First-principles data

crystal & space group & system & theory & remark & result \\
\hline
amorphous indium zinc oxide with an atomic In:Zn ratio of 1:3 & - & Zn atom (bonded to 4 O; 3.82 Å from the defect) at interstitial H (charge +1; as a hydroxyl; nearest metals Zn at 2.3 Å, Zn at 2.5 Å, In at 2.6 Å, In at 2.9 Å and Zn at 2.9 Å) & HSE06 on r2SCAN geometries & such values missed their lab check; a learned potential made the glass; includes a lasting rearrangement of the glass & quadrupole coupling C_Q of ⁶⁷Zn 20.3 MHz \\
4H-SiC(0001), with one H on each top Si atom, after adsorbing 3.1 HCl per nm² & - & reaction HCl(g) → HCl(surface, split or whole), 0.98 nm² cell & HSE06//r2SCAN+rVV10 & r2SCAN+rVV10 missed its lab check on metals; a rebuilt layer, which a real surface needn't reach; on the hexagonally stacked one of this polytype's two terraces & mean reaction energy (from zero up to this coverage) -0.40 eV; mean reaction energy (from 2.0 per nm² up to this coverage) -0.49 eV \\
gaseous GeMe3(OPh) & - & name: trimethyl(phenoxy)germane & G0W0@ωB97X-D3(BJ)//ωB97X-D3(BJ) & - & binding energy of occupied level 13 (counted from the highest, with levels of like energy grouped) 14.7 eV; binding energy of occupied level 14 (counted from the highest, with levels of like energy grouped) 15.3 eV; binding energy of occupied level 15 (counted from the highest, with levels of like energy grouped) 15.4 eV; binding energy of occupied level 16 (counted from the highest, with levels of like energy grouped) 16.5 eV; binding energy of occupied level 17 (counted from the highest, with levels of like energy grouped) 17.5 eV; binding energy of occupied level 18 (counted from the highest, with levels of like energy grouped) 19.2 eV \\
Ti(N(CH₃)₂)2Cl₂ adsorbed at the Si/Ti-terminated (0001) facet of Ti₅Si₃ & - & - & optB88-vdW//rev-vdW-DF2 & the same calculation in rev-vdW-DF2 missed its lab check & adsorption energy (negative if bound) -3.46 eV; formation energy (against Ti(s), CH4(g), NH3(g), HCl(g) and H2(g)) -3.72 eV \\
AlAs & F-43m & under a constant hydrostatic tension of 2 GPa, in shear on (111) along [11-2], other stresses relaxed, stress and strain counted from the hydrostatic state & DFT-PBEsol & - & true shear stress (at 1.4% shear strain) 0.44 GPa; true shear stress (at 3.5% shear strain) 1.06 GPa; true shear stress (at 7% shear strain) 1.98 GPa; true shear stress (at 10.5% shear strain) 2.77 GPa; true shear stress (at 14% shear strain) 3.43 GPa; true shear stress (at 17.5% shear strain) 3.97 GPa \\
GaN (gallium(III) nitride) & - & complex formed by a cadmium dopant on a gallium site and a vacancy on the nitrogen sublattice, charge +1, spin 1/2, about Cs symmetry, nucleus: Ga with 4 N at 1.93 to 1.99 Å, 5.16 Å from the atom with the most spin & DD-PBE0 on HSE06 geometries & this charge is never the stable one; rough, as it's sensitive to the k-mesh; the isotropic part lacks core polarization & isotropic ⁶⁹Ga hyperfine coupling a 23.6 MHz; axial ⁶⁹Ga hyperfine coupling b (A∥ = a + 2b) 1.54 MHz \\
am-In₂O₃ & - & In atom (bonded to 6 O; 2.56 Å from the defect) at interstitial H (charge +1; as a hydroxyl; nearest metals In at 2.6 Å, In at 2.7 Å, In at 2.8 Å, In at 2.9 Å and In at 2.9 Å) & HSE06 on r2SCAN geometries & such values missed their lab check, which had only other elements; a learned potential made the glass; the sign means little, as η is near 1 & quadrupole coupling C_Q of ¹¹⁵In 152 MHz \\
rearranged form of bare β-Ga2O3(010) & - & recoil ejection of O from the surface, kick 25° from the outward normal at a random open azimuth to the O atom, which has 2 O-Ga bonds to the surface and is outermost, 1.37 nm² cell at 0 K, one trajectory after a recoil of 9.37 eV & r2SCAN molecular dynamics & - & rise of the O (at 73.08 fs) 3.52 Å \\